Q: What does ωB97M-V//ωB97X-D3(BJ) give for the reactant complex of the gas-phase ligand exchange TaBr5 + Al(C2H5)3 → Ta(C2H5)Br4 + Al(C2H5)2Br (singlet) (remark: not checked against measurements)?
A: The enthalpy at 298 K with respect to the infinitely separated reactants is -41.3 kJ/mol.

Q: What does PW6B95-D3(BJ)//ωB97X-D3(BJ) give for the product complex of the gas-phase ligand exchange Rh(acac)(cod) + SiH2Cl2 → Rh(cod)Cl + SiH2ClOC(CH3)(CHC(CH3)(O)) (singlet; acac: acetylacetonate, cod: 1,5-cyclooctadiene) (remark: not checked against measurements)?
A: The enthalpy at 298 K with respect to the infinitely separated reactants is -50.3 kJ/mol.

Q: What does r2SCAN-D4//ωB97X-D3(BJ) give for the product complex of the gas-phase ligand exchange MoI4 + AlH(CH3)2 → MoHI3 + Al(CH3)2I (triplet) (remark: not checked against measurements)?
A: The enthalpy at 298 K with respect to the infinitely separated reactants is -94.0 kJ/mol.

Task: estimate the ωB97M-V//ωB97X-D3(BJ) result for an intermediate in the gas-phase exchange of ligands between BBr3 and BH3 to give BHBr2 and BH2Br (spin singlet, original and newly formed bonds coexisting) (remark: not checked against measurements).
Answer: enthalpy at 298 K with respect to the infinitely separated reactants -50.7 kJ/mol